Simulation summary

compound	functional	remark	migration barrier of the interstitial F (along [-111]) [eV]	migration barrier of the interstitial F (along [2-57]) [eV]
fluorine diffusion along the Σ=13 (431)[1̄11] symmetric tilt boundary of body-centred cubic W	DFT-PBEsol	the same calculation in r2SCAN missed its lab check	0.61	2.23